DFT results

Compound; Space group; Functional; Result
LuPbLiO4; Imma; DFT-HSE06; theoretical bandgap energy 2.6 eV
AgTmSi; P-62m; DFT-r2SCAN; volume 19 A^3/atom